Within PBEsol, V₂WC₂ (#166) is found to have a volume of 11 A^3/atom.
MgZnO2 (C2/m) (at 5 GPa) was studied in r2SCAN, where its maximum first-shell Zn–neighbour separation r_max equals 2.120 Å and its relative volume change equals -2.563 %.
Within r2SCAN, TiGeO₄ (#119) (-3.6% biaxial strain in the (110) plane, other dimensions held) is found to have a computed direct band gap of 3.151 eV.
ringwoodite (Mg₂SiO₄) (+1.5% uniaxial strain along [111]) was studied in rigid-ion Morse (force field), where its strain energy E_s equals 1.815 meV atom⁻¹ and its applied uniaxial stress (σ > 0 for tension) equals 4.019 GPa.
Within r2SCAN, VAg₂PO₆ (#12) (-2% biaxial strain in the (010) plane) is found to have a maximum first-shell V–neighbour separation r_max of 1.690 Å and a strain perpendicular to the (010) plane of 0.989 %.
Within r2SCAN+D3(BJ)-ATM+SOC, AgAuN4Te2 (P-1) is found to have a volume of 27 A^3/atom.
W₃TiCN₃ (#25) was studied in PBEsol, where its incompressibility equals 379 GPa.
Al₃AgP₂Se₂ (#115) was studied in LDA, where its formation enthalpy equals -0.6 eV per atom.
CuMgKSe₂ (#13) (at 6 GPa) was studied in r2SCAN+SOC, where its volume equals 22 A^3/atom.
NiMoTi₂ (#123) was studied in rev-vdW-DF2, where its lowest optical phonon frequency at Γ (imaginary shown as negative) equals 108.3 cm⁻¹.
Within MVS, Ag3C3N3Te2S (Cm) is found to have an electron band mass of 0.49 m₀.
Within PBEsol, Ga₆HfMg (#123) is found to have a room-temperature resistivity of 20 μΩ cm.
Within r2SCAN+rVV10, In₃Sc₂AlN₆ (#156) is found to have a volume of 11 A^3/atom.
Within PBEsol, MgBa₃O₄ (#47) is found to have a lowest optical phonon frequency at Γ (imaginary shown as negative) of -271.6 cm⁻¹.
RuSbAs (P21/c) was studied in r2SCAN, where its incompressibility equals 128 GPa.
Hg₄OTe₃ (#156) was studied in r2SCAN+D3(BJ), where its volume equals 30 A^3/atom.
Within LDA, AlGeTe3 (P-31m) (on the lattice of AlSiTe3) is found to have a lowest optical phonon frequency at Γ (imaginary shown as negative) of 56.80 cm⁻¹.
Within r2SCANh, B2Al4P5As (P3m1) (-0.75% biaxial strain in the (0001) plane) is found to have a computed direct band gap of 1.612 eV, a strain energy E_s of 1.408 meV atom⁻¹ and a ⟨σ_∥⟩ (tension positive) of -1.590 GPa.
Within PBEsol, TaRuCu (I4mm) is found to have a lowest optical phonon frequency at Γ (imaginary shown as negative) of 167.0 cm⁻¹, a phonon-induced electrical resistivity parallel to the basal plane at 300 K of 25.23 μΩ cm, a phonon resistivity ρ_ph parallel to c at T = 300 K of 22.24 μΩ cm, an EPC constant λ of 0.142 and an electron mean free path at 300 K of 20.78 nm.
ZnCdMg₂SeS₃ (#8) was studied in PBEsol, where its Hill-averaged shear modulus G_H equals 19.23 GPa, its E_Hill equals 52.05 GPa, its highest phonon frequency at q = 0 for the cell used in the calculation equals 353.5 cm⁻¹, its E_mix (ref. Mg₂CdZnSe₄ and Mg₂CdZnS₄, both Cm) equals 2.686 meV atom⁻¹, its Poisson's ratio (Voigt–Reuss–Hill average) equals 0.353 and its polycrystalline longitudinal sound velocity equals 4.840 km s⁻¹.
Within PBEsol, In2PSb (C2/m) is found to have a volume of 24 A^3/atom.
Ga₅CuO₈ (#216) was studied in HSE06, where its magnetization M equals 0.0 Bohr magnetons per atom.
Within LDA, RhZrAs (#216) is found to have an elastic modulus C44 of 76.32 GPa, a Poisson's ratio (Voigt–Reuss–Hill average) of 0.333, a polycrystalline longitudinal sound velocity of 5.576 km s⁻¹, a transverse elastic wave velocity in the polycrystal of 2.790 km s⁻¹ and a Θ_D (elastic) of 355.8 K.
Within HISS, Ru₄TaTi₃ (#123) is found to have a computed electronic band gap of 0.0 eV.
Within r2SCAN, Zn₄BeSe₄Te (#44) is found to have a formation enthalpy of -0.8 eV per atom.
wolframite InTaO4 (P2/c) (+4.5% shear strain between [100] and [010]) was studied in r2SCAN, where its static dielectric constant equals 17.
MnV₃Ta₂ (#166) was studied in HSEsol, where its electronic DOS in a window of about ±0.2 eV centered on the Fermi energy equals 0.276 states/eV per atom.
CrGeF₆ (#148) was studied in PBEsol, where its ρ_calc equals 3.671 g cm⁻³, its mean distance to the closest neighbouring atom equals 1.869 Å, its unit-cell parameter a equals 5.282 Å, its c-axis lattice parameter equals 13.40 Å and its mean distance d_avg of the 4 nearest atoms from the Cr site equals 2.021 Å.
Within r2SCAN+SOC, BaSr2Pb3S6 (C2/m) is found to have a volume of 28 A^3/atom.
Al₇Pt (#12) was studied in PBEsol, where its Θ_D (elastic) equals 396.9 K.
Within PBEsol, SnBi₂O₅ (#36) is found to have a formation enthalpy of -1.3 eV per atom.
InGaSTe (Pm) was studied in PBEsol, where its lowest optical phonon frequency at Γ (imaginary shown as negative) equals 38.59 cm⁻¹.